DFT results

We ran r2SCAN ΔSCF on r2SCAN+rVV10 geometries on a V atom (in Cl2OV; bonded to O and 2 Cl, and to 2 O of the surface) of the adsorbed product of the step O-H* + VOCl3 → O-VOCl2* + HCl on (1̄11)-oriented monoclinic HfO₂ after surface hydroxylation (2.3 × 10¹⁴ terminal and 2.3 × 10¹⁴ bridging OH groups/cm²) (coverage 0.76 per nm²) (remark: its lab check passed, but had no case like this; its calibration, in a metal, may not carry over; the product may have lower forms; less sure, as electrons probably drifted into a level that the hole pulls down; less sure for a transition metal in a compound) and found that its V 2p3/2 core ionization energy (relative to the vacuum level of the surface with no adsorbate, calibrated using one experimental peak) is 522.32 eV.